{"compound": "rutile (001) TiO2/ZrO2 SL", "system": "2/2 cation-plane sequence, zero-stress I-4 structure, ideal rutile axis convention, a ≤ b", "method": "LDA", "remark": "the same calculation in PBEsol on the r2SCAN+rVV10 structure missed its lab check", "optical permittivity along a": 6.05, "optical permittivity along b": 6.05, "optical permittivity along c": 6.81}
{"compound": "aqueous oxidation of the Si-H bond of Si(SiH3)(NH2)(OH)-H (a cluster model of silicon with nitrogen) by HO2⁻", "system": "reactants plus 3 explicit H2O, etchant conc. 1 M, multistep oxidative route", "method": "ωB97M-V/C-PCM//B3LYP-D4", "remark": "this method missed its lab check; probably overstates the barrier, as another protonated group would leave first; probably too high, as this functional overestimates saddles with a long O-O bond", "Gibbs energy barrier at 25 °C (largest rise from the reactants or any minimum reached first, even off the path) [kJ/mol]": 50.3, "log10 of the Eyring rate per bond in s⁻¹ (25 °C, 1 mol/L of etchant)": 4.0}
{"compound": "SiH4 adsorbed on Mo(110) with an Cl precoverage of 5.3 nm⁻²", "system": "surface cell area 1.12 nm²", "method": "rev-vdW-DF2", "remark": "the layer rearranges into a higher form than its reference, and a lower one may exist; it may split as it lands", "net Bader charge on the adsorbate [e]": -0.60, "work function change on adsorption [eV]": -0.01, "highest harmonic wavenumber of the adsorbate [cm-1]": 2147}
{"compound": "α-cristobalite SiO2(101) surface with 4.9 single silanol groups per nm²", "system": "band of the symmetric C-H stretch of CH3 bonded to C (one mode per cell) at the reacting site after the step O-H* + Si(nPr)(OMe)3 → O-Si(nPr)(OMe)2* + MeOH, cell area 1.6 nm²", "method": "r2SCAN+rVV10", "remark": "not checked against measurements; the product may have lower forms", "infrared intensity (per cell, field normal to the surface) [km/mol]": 0.0}
{"compound": "scission by aqueous HF2⁻ of the Hf–N bond in a Hf(OH)3-NH2 cluster modeling the oxidized surface of hafnium nitride", "system": "3 additional explicit water molecules, 1 M etchant, pathway in which the metal first binds the incoming group", "method": "ωB97M-V/C-PCM//B3LYP-D4", "remark": "this method missed its lab check; includes the metal's uptake of water; the metal may hold too few waters", "Gibbs energy of the product complex relative to the separated reactants (25 °C) [kJ/mol]": -226.3}
{"compound": "gaseous Sn(allyl)Me3⁻", "system": "doublet, anion of: (allyl)trimethyltin", "method": "ωB97X-D3(BJ)", "remark": "the ion is at best metastable", "lowest Hirshfeld spin population on one methyl ligand": 0.01, "highest Hirshfeld spin population on one methyl ligand": 0.21}
{"compound": "tetragonal ZrO2", "space_group": "P42/nmc", "system": "Na_Zr defect", "method": "HSE06", "remark": "the host's gap may be too narrow", "transition level above valence band (+3/+2) [eV]": 1.03, "transition level below conduction band (+3/+2) [eV]": 4.71}
{"compound": "reaction TiCpCl2* + AlH(CH3)2Cl* → TiHCpCl2* + Al(CH3)2Cl* on Al-terminated γ-TiAl(110)", "method": "RPBE//rev-vdW-DF2", "remark": "this method puts whole depositions too far uphill; may include the slab's own magnetism; a bond is so stretched that an adsorbate may be little more than its pieces", "reaction energy (each species adsorbed separately) [eV]": -0.29}